DFT results

compound; symmetry; functional; volume [Å3/atom]
NpZn2KCl8; R-3, no. 148; r²SCAN+U; 28.0
La3Si5; P-62c, no. 190; r2SCAN meta-GGA; 23.6
LaCs3Cl6; C2/c, no. 15; r²SCAN+rVV10; 36.0
Cs2CuScBr6; Fm-3m; r²SCAN+rVV10; 30.1